Simulation summary

RuCu3Al8 [No. 221], substitutional Li impurity at the Cu site, 1 in 6 by DFT-r2SCAN => substitution energy 1.31 eV
Sr3Zn2Sn4 [C2/m], Al substituting for Sn (3-fold site), 1 in 12 by PET-OMat-S (machine-learned potential) => substitution energy 0.62 eV
InAu2Sb [No. 6], substitutional Zn impurity at the In site, 1 in 8 by DFT-PBEsol => substitution energy 0.42 eV
beta-dimagnesium silicide, substitutional Bi impurity at the Si site, 1 in 16 by rev-vdW-DF2 (remark: doubtful: it includes the strain energy of another functional's geometry) => substitution energy 0.16 eV
In2AlP3 [No. 20], substitutional Hg impurity at the In site (site 1 of 2), 1 in 8 by PET-OMat-S (machine-learned potential) => substitution energy 1.27 eV
ZnAl2Se3Te [No. 1], substitutional Cu impurity at the Zn site, 1 in 5 by PET-OMat-S (machine-learned potential) => substitution energy 1.19 eV
WAl5 [P6322], Mg substituting for W, 1 in 8 by DFT-r2SCAN => substitution energy 2.29 eV
FeSi-type ruthenium monosilicide [No. 198], substitutional Cl impurity at the Si site, 1 in 16 by DFT-r2SCAN => substitution energy 4.22 eV